Formula, Symmetry, Method, Shear modulus [GPa], Young's modulus [GPa]
InPt5, Cmmm, r²SCAN, 59, 164
FeGd6Sb2, P-62m, r²SCAN, 32, 81
SmCrO3, Pnma, r²SCAN, 101, 260
layered lithium chromium oxide, -, r2SCAN+rVV10, 90, 223
Fe2GdSiC, Cmcm, r²SCAN, 83, 207
Mo2La2O7, Pnnm, r2SCAN+U, 68, 174
Li2TcF6, P-31m, r2SCAN+rVV10, 43, 109
Li6TlSn, R-3m, r2SCAN+rVV10, 18, 45
Ti5Mn3Li4O16, Cm, r2SCAN+U, 69, 178
Hf2BiN, P63/mmc, r²SCAN, 56, 149
Hg3Cd8HfSe12, P1, r2SCAN+rVV10, 11, 29
Ti2Zr3Ge3, P6_3/mcm, r²SCAN, 86, 213